DFT results

Q: What does revPBE give for the (100) surface of Cd3SSe2 (I-4m2) (6.5 Å film)?
A: The electron affinity χ is 3.93 eV.

Q: What does SCAN give for In₃Ga₂As₃Sb₂(112̄0) (R3m) (film 4.4 angstroms in thickness)?
A: The electron affinity χ is 3.79 eV.